With DFT-LDA, we obtain for the rhombohedral CrCsSe2 (11-20) surface in R-3m, no. 166 (slab thickness = 9.6 Å) a largest local spin magnetic moment μ_spin of 3.504 Bohr magnetons.